At the rVV10 level, HfSe2Br2 (C2/m, monoclinic) shows a V/N of 27.6 Å^3/atom.
According to PET-MAD-S 1.6+D3(BJ) (machine-learned potential), AgNCO (P21/m, monoclinic) (-3% uniaxial strain along [100]) has an elastic strain energy of 1.210 meV per atom and an axial stress under uniaxial loading (tensile positive) of -0.957 GPa.